Computed values

## hexagonal Na3Sb
PBEsol results
C33: 48.07 GPa
C44: 8.62 GPa
Poisson's ratio (Hill): 0.243
longitudinal wave velocity of the polycrystalline aggregate: 3.701 km s⁻¹
transverse wave speed cT in a polycrystalline solid: 2.157 km s⁻¹
θD from the mean sound velocity: 231.9 K